Calculated properties

| Formula | Space group | System | Method | Remark | Result |
|---|---|---|---|---|---|
| monoclinic CuNiInSb | P2₁ | 2 + 2 superlattice | PBE | doubtful: the result may have an error that comes from the set-up or the analysis | mean bond length at the Cu site for 9-fold coordination 2.820 angstrom |
| monoclinic Au₂CuPdIn₃Sn | Pm | 2 + 2 superlattice | PBE | - | mean bond length at the Cu site for 9-fold coordination 2.818 angstrom; mean bond length at the Pd site for 9-fold coordination 2.832 angstrom |